DFT results

Calculations on Ru(101̄5) with adsorbed CHCHO with rev-vdW-DF2 yield a closest C(ads)–Ru(surf) contact of 2.08 Å, a closest O(ads)–Ru(surf) contact of 2.06 Å, an intra-adsorbate C–H bond length of 1.10 Å, a C–C bond length in the adsorbate of 1.41 Å and an intra-adsorbate C–O bond length of 1.35 Å.